Se$_{5}$Te [C2], -3% isotropic strain within the (010) plane by SevenNet-l3i5+D3(BJ) (machine-learned potential) -> volume per atom 25.9 Å³/atom
Si7C4Ge3 [R3m] by GFN1-xTB (tight binding) -> volume per atom 16.3 Å³/atom
BiAlPAs [Pmm2] by GGA-PBE -> volume per atom 28.1 Å³/atom
Ta$_{3}$V$_{7}$Ge$_{6}$ [P$\bar{6}$2m] by GGA-PBEsol -> volume per atom 14.5 Å³/atom
AlInO3 [R3c], +0.8% biaxial strain in the (0001) plane by GGA-PBEsol -> volume per atom 10.3 Å³/atom
GaSb$_{3}$SeTe$_{5}$ [Pm] by PET-OMat-S+D3(BJ) (machine-learned potential) -> volume per atom 29.4 Å³/atom
RuNiAl4 [R-3m], +1% biaxial strain in the (10-10) plane by PET-OMat-S (machine-learned potential) -> volume per atom 16.2 Å³/atom
LaAg2 [Imma], +3% biaxial strain in the (010) plane by MACE-MPA-0 (machine-learned potential) -> volume per atom 25.5 Å³/atom